First-principles data

CsRbAg2F6 (space group P4/mmm) (33% unlike-species pairs, P4/mmm ordering) was studied in DFT (PBEsol) (remark: doubtful: the cells may differ in a second way, such as a distortion that only some of them made, so their differences needn't come from the stated change), where its volume equals 17 Å³/atom. In3GaN4 (space group P3m1) (-0.5% (0001) biaxial strain) was studied in GFN1-xTB (tight binding), where its volume equals 16 Å³/atom. Cu3CS (space group Pmmm) was studied in DFT-LDA, where its volume equals 12 Å³/atom. Within MACE-MPA-0+D3(BJ) (machine-learned potential), CdZnO2 (space group P3m1) is found to have a volume of 14 Å³/atom.